Task: estimate the r2SCAN+D4 result for K4ZnSb2 (R-3m, no. 166) (+2% isotropic strain within the (10-10) plane).
Answer: energy relative to the unstrained cell 3.349 meV/atom and mean in-plane stress, positive in tension 0.614 GPa

Task: estimate the rSCAN result for Ga2S2Se (Cc, no. 9) (-1% isotropic strain within the (001) plane).
Answer: energy relative to the unstrained cell 1.399 meV/atom and mean in-plane stress, positive in tension -0.752 GPa

Task: estimate the DFT (PBEsol) result for Ca2SnGeSe4 (P2/m, no. 10) (-0.75% isotropic strain within the (001) plane).
Answer: energy relative to the unstrained cell 0.736 meV/atom and mean in-plane stress, positive in tension -0.632 GPa

Q: What does PET-OMat-S (machine-learned potential) give for Al2O3 (Cmc21) (+1% biaxial strain in the (001) plane)?
A: The energy relative to the unstrained cell is 2.264 meV/atom and the mean in-plane stress, positive in tension is 2.550 GPa.

Task: estimate the PET-MAD-S 1.6 (machine-learned potential) result for BaSe3 (P-421m) (+2.4% uniaxial strain along [100]).
Answer: energy relative to the unstrained cell 1.739 meV/atom and uniaxial stress, positive in tension 0.777 GPa

Q: What does PET-OMAD-S (machine-learned potential) give for rutile-type IrO2 ((110) biaxial strain, ε∥ = -3.6%, ε⊥ = 0)?
A: The energy relative to the unstrained cell is 74.44 meV/atom and the mean in-plane stress, positive in tension is -34.68 GPa.

Q: What does DFT (PBEsol) give for HgBe4S5 (I-4m2, no. 119) ([110] axis strained by -3%, remaining dimensions unchanged)?
A: The energy relative to the unstrained cell is 6.018 meV/atom and the uniaxial stress, positive in tension is -4.061 GPa.

Task: estimate the SevenNet-l3i5+D3(BJ) (machine-learned potential) result for 1T-PtS2 (P-3m1, no. 164) (+3% isotropic strain within the (10-10) plane).
Answer: energy relative to the unstrained cell 10.70 meV/atom and mean in-plane stress, positive in tension 3.069 GPa

Q: What does GFN1-xTB (tight binding) give for zinc-blende AlP (F-43m) (-1% uniaxial strain along [110])?
A: The energy relative to the unstrained cell is 0.669 meV/atom and the uniaxial stress, positive in tension is -1.027 GPa.

Task: estimate the DFT (r2SCAN) result for BaCa3Ge8 (R32) (-4.5% uniaxial strain along [0001]).
Answer: energy relative to the unstrained cell 15.00 meV/atom and uniaxial stress, positive in tension -4.386 GPa

Task: estimate the DFT (PBEsol) result for Mg2CdZnO4 (P-4m2, no. 115) (+3% isotropic strain within the (001) plane).
Answer: energy relative to the unstrained cell 4.720 meV/atom and mean in-plane stress, positive in tension 1.901 GPa

Q: What does MS-PBEl give for InAlP2 (I-42d, no. 122) (-1.5% isotropic strain within the (001) plane)?
A: The energy relative to the unstrained cell is 3.831 meV/atom and the mean in-plane stress, positive in tension is -1.759 GPa.